formula; space group; functional; remark; formation energy [eV per atom]; observed
BeZnS2; Cm; WC; doubtful: it includes the strain energy of another functional's geometry; -0.95; -
Cd2Pb2SeTe3; R3m; r2SCAN; -; -0.46; -
Mg2Zn2S3Te; Amm2; r2SCAN+D3(BJ); -; -1.15; -
tetragonal HfCo₂B₂ (hafnium cobalt boride); I4/mmm, No. 139; GAM; -; -0.58; -
trigonal CsNaZn₂Sb₂ (cesium sodium zinc antimonide); P3̄m1, No. 164; HSE06; -; -0.44; -
trigonal TaNb₂Si₃C₆; P3m1, No. 156; HSE06; doubtful: it includes the strain energy of another functional's geometry; 0.02; -
hexagonal Ga₅C₃N; P6₃mc, No. 186; WC; doubtful: it includes the strain energy of another functional's geometry; 0.30; -
rhombohedral SbGaS₃; R3c, No. 161; PET-OMat-S (machine-learned potential); -; -0.32; -
orthorhombic ZnSn₅ intermetallic; Cmmm, No. 65; LDA; doubtful: it relaxed to a cell whose proportions differ from the given one's by over 8%; 0.17; -
rhombohedral ordered Rb₂S₀.₅Se₀.₅; R3̄m, No. 166; r2SCAN+rVV10; -; -1.27; -
Rh7In; Fm-3m; LDA; -; -0.07; -
orthorhombic CuRh₃Al₄ intermetallic; Pmmm, No. 47; SevenNet-l3i5 (machine-learned potential); -; -0.90; -
orthorhombic Sc₂SiAl; Pmma, No. 51; SevenNet-0 (machine-learned potential); doubtful: it relaxed to a cell whose proportions differ from the given one's by over 8%; -0.61; -
monoclinic LaSi₄Ge; Cm, No. 8; r2SCAN; -; -0.14; -
trigonal ScAl₂Si₂ (scandium aluminum silicide); P3̄m1, No. 164; r2SCAN; -; -0.33; -
cubic MgPtNiAl intermetallic; F4̄3m, No. 216; PBEsol; -; -0.68; -
trigonal Cd₃HgBe₂Te₆ (cadmium mercury beryllium telluride); P3m1, No. 156; PBEsol; -; -0.25; -
monoclinic Sr₄P₂ClBr; P2/m, No. 10; r2SCAN+D3(BJ)-ATM; -; -1.95; -
tetragonal Zr₅TaIr₂ intermetallic; P4̄m2, No. 115; AM05; doubtful: it includes the strain energy of another functional's geometry; -0.42; -
monoclinic Ag₄SiGeO₆; Cm, No. 8; r2SCAN; -; -1.17; -
hexagonal SrCd₂Ag₃ intermetallic; P6/mmm, No. 191; HSE06; doubtful: it includes the strain energy of another functional's geometry; -0.22; -
monoclinic TaNbWAg₃ intermetallic; Pm, No. 6; PET-OMat-S (machine-learned potential); -; 0.44; -
Ga2AlN2P; P3m1; MACE-MPA-0 (machine-learned potential); -; -0.51; -
hexagonal LaZrB₄ (lanthanum zirconium boride); P6/mmm, No. 191; HSE06; doubtful: it includes the strain energy of another functional's geometry; -0.70; -
TaNiCu2; P4mm; MACE-MPA-0 (machine-learned potential); doubtful: it relaxed to a cell whose proportions differ from the given one's by over 8%; 0.00; -
trigonal Sn₂GeS₂Se₄; P3m1, No. 156; vdW-DF3-opt2; -; -0.29; -
tetragonal ordered Sc₀.₅In₀.₅N; P4/nmm, No. 129; LDA; doubtful: it includes the strain energy of another functional's geometry; -1.13; -
cubic perovskite barium metasilicate; -; r2SCAN; -; -2.72; BaSiO3 (P212121): formation enthalpy = -1623.6 kJ/mol (298 K)
Fe4Cu5; I4/mmm; MACE-MPA-0 (machine-learned potential); -; 0.13; -
tetragonal VGeSb; I4mm, No. 107; SCAN; -; -0.03; -
triclinic Co₃Pt₆Ni₂Pd intermetallic; P1̄, No. 2; HSE06; -; -0.40; -
orthorhombic ScRuGa intermetallic; Imma, No. 74; r2SCAN+SOC; -; -0.64; -